* SrAg4Sb2 in R-3m: GGA-PBEsol B_0 62 GPa
* LaPdIn in P-62m, no. 189: r²SCAN B_0 80 GPa
* Ag3Ga2Te5 in C2, no. 5: r²SCAN mean atomic volume 30.8 Å^3/atom
* NaAlSiTeSe3 in P1, no. 1: the study of doping limits (r2SCAN+rVV10, against HSE06's band edges) p-type doping limit above the VBM 1.09 eV, n-type Fermi-level limit below E_C 0.96 eV, doping limit (lesser of n-type and p-type) 0.96 eV
* Hf2Bi (001) surface in I4/mmm, no. 139: r2SCAN+rVV10 vacuum work function 3.46 eV
* Ag5MgBeAl5Te12 (11-2) surface in C2, no. 5: r²SCAN surface energy per unit area 0.37 J/m2
* NbRh4Ga3 in Pmmm, no. 47: r²SCAN net spin moment 0.00 Bohr magnetons per atom
* Ta15C13 in C2/m: r²SCAN net spin moment 0.00 Bohr magnetons per atom
* filled skutterudite LaFe4Sb12: r²SCAN shear elastic modulus 63 GPa, elastic modulus 146 GPa; vs lab value: shear modulus = 57 GPa (skutterudite, 298 K, 99% dense), Young's modulus = 141 GPa (skutterudite, 298 K, 99% dense)
* rock-salt CdSe (100) surface: r²SCAN surface energy per unit area 0.27 J/m2
* Ti10GaSb6 in P-31m, (0001) surface: r²SCAN surface energy per unit area 1.23 J/m2
* B2SO6 in P2_1/c, no. 14: r²SCAN heat of formation -1.93 eV atom⁻¹
* LiMn2Pt5 in Cmmm: r²SCAN B_0 180 GPa
* NH4Cd2ClF4 in Pmmn, no. 59: r²SCAN heat of formation -1.56 eV atom⁻¹
* Rb2P3 in Fmmm: HSE computed min. direct gap 1.36 eV, computed band gap with SOC 1.35 eV
* Mn6In2B in Fm-3m, no. 225: r²SCAN maximum local moment m_max 3.35 μB, saturation magnetisation μ_0M_s 0.00 T, absolute value of the spin polarization at E_F 0.00 %, magnetic energy difference ΔE = E_other − E_FM (lowest-energy other order) -47 meV per magnetic atom